Calculations on the (111) surface of Ni3Si (space group Pm-3m) (ending in Ni3Si over Ni3Si) with DFT (r2SCAN) yield a surface energy of 2.2 J/m2.

With DFT (r2SCAN), we obtain for the (100) surface of TmNi4Au (space group F-43m) (ending in half a plane of Au over 2 Ni) a surface energy of 2.0 J/m2.

With DFT (r2SCAN), we obtain for the (101̄0) Ta₆CN₂ surface (space group P3̄1m, No. 162) (Ta₂N termination above Ta₂C) a surface energy of 3.0 J/m2.

Calculations on the (001) Ba₂Ag₂CoO₂Se₂ surface (space group I4/mmm, No. 139) (half a layer of Ag termination above Se) with DFT (r2SCAN) yield a surface energy of 0.8 J/m2.

Calculations on the (210) RbCrV₂O₇ surface (space group P2/c, No. 13) (2 O termination above O) with r2SCAN+U yield a surface energy of 0.7 J/m2.

With r2SCAN+rVV10, we obtain for a (100) slab of tellurium dioxide (TeO₂) (space group C2/c, No. 15) (O termination above Te) a surface energy of 0.4 J/m2.

With DFT (r2SCAN), we obtain for the (0001) surface of BiHfSbO6 (space group P-31c) (ending in half a plane of Bi over 3 O) a surface energy of 0.6 J/m2.

With DFT (r2SCAN), we obtain for a (100) slab of rubidium indium pyrophosphate (RbInP₂O₇) (space group P2₁/c, No. 14) (O termination above O and PO) a surface energy of 0.7 J/m2.

Calculations on the (01-111) surface of tetradymite-type Sb2Te2Se (space group R-3m) (ending in Te over Sb) with r2SCAN+rVV10 yield a surface energy of 0.3 J/m2.

Calculations on the (111) Heusler Ru₂MnSi surface (half a layer of Si termination above Ru) with DFT (r2SCAN) yield a surface energy of 3.1 J/m2.

Calculations on a (100) slab of smirnite (Bi₂O₂(TeO₃)) (2 O termination above Bi) with r2SCAN+rVV10 yield a surface energy of 0.3 J/m2.

Calculations on a (001) slab of bilayer calcium ruthenate (Ca₃Ru₂O₇) (space group P2/c, No. 13) (O (out of CaO) termination above Ca (out of CaO), O, RuO, CaO, RuO, O, CaO, CaO and O) with DFT (r2SCAN) yield a surface energy of 1.4 J/m2.

Calculations on a (001) slab of Rb₂VO(P₂O₇) (space group P2₁2₁2₁, No. 19) (O termination above O and O) with r2SCAN+U yield a surface energy of 0.3 J/m2.

With DFT (r2SCAN), we obtain for the (001) surface of CuBS2 (space group P21) (ending in CuS over B) a surface energy of 0.5 J/m2.

Calculations on the (010) surface of BaNiF4 (space group Cmc21) (ending in F over F and Ba) with r2SCAN+U yield a surface energy of 0.4 J/m2.

With DFT (r2SCAN), we obtain for the (110) Tm₂Ni₂Sn surface (space group P4/mbm, No. 127) (half a layer of Sn termination above Tm) a surface energy of 1.5 J/m2.

With r2SCAN+rVV10, we obtain for the (010) surface of C10H12CuN4O4 (space group P21/c) (ending in H over C, H, C, H, C and N) a surface energy of 0.1 J/m2.

Calculations on the (110) Tb₂Cu₂In surface (space group P4/mbm, No. 127) (half a layer of In termination above Tb) with DFT (r2SCAN) yield a surface energy of 1.4 J/m2.

With DFT (r2SCAN), we obtain for the (110) surface of HfTi3N4 (space group Cmmm) (ending in half a plane of Ti over 2 N) a surface energy of 3.1 J/m2.

With r2SCAN+rVV10, we obtain for the (110) chalcopyrite ZnGeSb₂ surface (ZnGeSb₂ termination above ZnGeSb₂) a surface energy of 0.7 J/m2.

Calculations on the (111) tetragonal copper manganese arsenide surface (space group P4/nmm, No. 129) (As termination above Mn) with DFT (r2SCAN) yield a surface energy of 0.7 J/m2.

Calculations on the (101̄4) PbSb₂Te₄ surface (space group R3̄m, No. 166) (Te termination above Sb) with r2SCAN+rVV10 yield a surface energy of 0.4 J/m2.

Calculations on the (103) Ho₂SbO₂ surface (space group I4/mmm, No. 139) (O termination above Ho₂Sb) with DFT (r2SCAN) yield a surface energy of 0.9 J/m2.

Calculations on the (112) BaGa₄ surface (space group I4/mmm, No. 139) (Ga termination above BaGa₂) with DFT (r2SCAN) yield a surface energy of 0.7 J/m2.

Calculations on the (100) Ba₂GaSbS₅ surface (space group Pnma, No. 62) (S termination above Sb) with r2SCAN+rVV10 yield a surface energy of 0.5 J/m2.

With r2SCAN+rVV10, we obtain for the (0001) Tb₅Sb₃ surface (space group P6₃/mcm, No. 193) (half a layer of Tb termination above Tb₃Sb₃) a surface energy of 1.1 J/m2.

Calculations on the (100) EuPt₄In surface (space group F4̄3m, No. 216) (half a layer of In termination above 2 Pt) with DFT (r2SCAN) yield a surface energy of 1.4 J/m2.

Calculations on the (101̄) Sb₂AsS₂ surface (space group C2/m, No. 12) (S termination above Sb and As) with r2SCAN+rVV10 yield a surface energy of 0.5 J/m2.

Calculations on the (101̄0) WNiP₂ surface (space group P6₃/mmc, No. 194) (P termination above WNi) with DFT (r2SCAN) yield a surface energy of 1.9 J/m2.

With DFT (r2SCAN), we obtain for the (101) RbF·H₂O surface (space group Pnma, No. 62) (F termination above RbH₂) a surface energy of 0.3 J/m2.

Calculations on the (011̄2) Chevrel phase YbMo₆Se₈ surface (Se termination above half a layer of Se and Mo) with DFT (r2SCAN) yield a surface energy of 0.5 J/m2.

With DFT (r2SCAN), we obtain for the (010) surface of ScAlGe (space group Cmcm) (ending in half a plane of Al over Ge) a surface energy of 1.3 J/m2.